First-principles data

formula, symmetry, system, method, remark, top zone-centre optical mode [cm^-1]
MgGa2SiN4, I-42m, at 6 GPa, DFT (PBEsol), without LO-TO splitting, 822
GaPSc₂, No. 63, -, hybrid DFT (HSE06), without LO-TO splitting, 371
Au₂CdI₄, No. 111, -, PET-OMat-S (machine-learned potential), without LO-TO splitting, 131
Au₂HgS₂Se₂Si, No. 5, -, vdW-DF2, without LO-TO splitting, 426
Ba₂OP₂Sr₂, No. 139, -1% biaxial strain in the (001) plane, SevenNet-0+D3(BJ) (machine-learned potential), without LO-TO splitting, 314
Au2Al2SeS3, Cm, -, hybrid DFT (HSE06), without LO-TO splitting, 427
MnTa₂, No. 11, -, hybrid DFT (HSE06), without LO-TO splitting, 263
CuAu-ordered In₀.₅Ga₀.₅Sb, No. 115, -, DFT (PBEsol), without LO-TO splitting, 202
In2PdNi, P4/mmm, -, hybrid DFT (HSE06), without LO-TO splitting, 188
HfMgNiZn, No. 216, -, hybrid DFT (HSE06), without LO-TO splitting, 278
Ga5As4Sb, Imm2, -, DFT (r2SCAN), without LO-TO splitting, 264
AuBrRb₂, No. 63, on the lattice of Rb2AuCl, WC, without LO-TO splitting, 125